DFT results

## Au2 In3 Zn1 (Pn-3m, #224)
HSE12s results
bulk modulus: 75 GPa

## B1 Ba1 F5 (Pmn21, #31)
SevenNet-0 (machine-learned potential) results
volume: 14 Å³ per atom

## Ga2 In2 N1 Sb3 (P3m1, #156)
LDA results
volume: 27 Å³ per atom

## Cu2HgGeTe4 (Ama2)
r²SCAN results
calculated band gap: 0.0 eV